First-principles data

At the LDA level, a (10-10) film of ScZr2N3 (about 11 Å thick ({211} on the underlying cubic axes), with P for the outermost N) shows an E_vac − EF of 4.44 eV.
According to HSE06, the (001) facet of tetragonal Ca4Ir in I41/amd (6.1 Å film) has an E_vac − EF of 3.01 eV.